At the r2SCAN+rVV10 level, CoCp(CO)2 adsorbed on bare C54-TiSi2(001) (adsorbed without dissociation, 0.64/nm²) (remark: the thin slab distorts; the surface is metastable, as it has a lower form; at best metastable, as a reacted form is lower in r2SCAN+rVV10; a bond of the surface opens) shows a largest change in d(C–O) from the free to the adsorbed molecule of 0.339 Å, a largest change in d(Co–C) from the free to the adsorbed molecule of 0.242 Å and a largest change in d(C–C) from the free to the adsorbed molecule of 0.012 Å.